{"compound": "Ag₂BaS₂", "space_group": "P-3m1, no. 164", "method": "DFT (PBE)", "formation energy [eV per atom]": -0.87}
{"compound": "SnHgNP", "space_group": "P3m1, no. 156", "method": "DFT (PBE)", "remark": "without LO-TO splitting", "highest zone-center phonon frequency [cm⁻¹]": 545}
{"compound": "Na2CeYSe4", "space_group": "C2/m", "system": "(010) surface, 4.2 Å film", "method": "DFT (PBEsol)", "calculated band gap [eV]": 0.16}
{"compound": "MnCoSn2", "space_group": "Fm-3m", "system": "Pb substituting for Sn, 25% Pb", "method": "r2SCAN meta-GGA", "remark": "not the ground state", "density of states within about 0.4 eV of the Fermi level [states/eV per atom]": 0.654, "spin polarisation near the Fermi level [%]": -34.82, "net spin moment of the cell [μB]": 10.5, "largest spin moment on one atom [μB]": 3.934}
{"compound": "AlGa₂In₂As₅ (11-20)", "space_group": "R3m, no. 160", "system": "8.3 Å thin film", "method": "DFT (PBEsol)", "surface energy [J/m²]": 0.59}
{"compound": "MgZnSe2", "space_group": "P3m1", "system": "neutral Zn vacancy (site 1 of 3), 36-atom cell, from the pure elements", "method": "PET-OMat-S (machine-learned potential)", "formation energy [eV]": 3.20}
{"compound": "AuHf₂ (001)", "space_group": "I4/mmm, no. 139", "system": "5.9 Å thin film", "method": "DFT (PBE)", "density of states within about 0.2 eV of the Fermi level [states/eV per atom]": 2.119}
{"compound": "ZnTl₃", "space_group": "Imm2, no. 44", "method": "DFT (PBEsol)", "mean distance from Zn to its 12 nearest neighbours [Å]": 3.321}
{"compound": "ordered CaAs₀.₅P₂.₅", "space_group": "Cm, no. 8", "method": "DFT (PBEsol)", "formation energy [eV per atom]": -0.64}
{"compound": "InLi₃ (110)", "space_group": "Fm-3m, no. 225", "system": "9.4 Å thin film", "method": "DFT (PBE)", "mean distance to the nearest neighbour [Å]": 2.828, "distance between the film's outermost nuclei [Å]": 7.406, "shortest distance between two atoms [Å]": 2.788}
{"compound": "Cd6S3Se2Te", "space_group": "P3m1", "method": "HSE06 hybrid DFT", "calculated widest gap near the Fermi level [eV]": 0.661, "calculated gap between filled and empty levels [eV]": 0.661}
{"compound": "GaRhTh", "space_group": "P31m, no. 157", "system": "neutral Th_Rh center (next to 6 Ga and 3 Th), 27-atom simulation cell", "method": "r2SCAN+SOC", "density of states within about 0.4 eV of the Fermi level [states/eV per atom]": 0.590}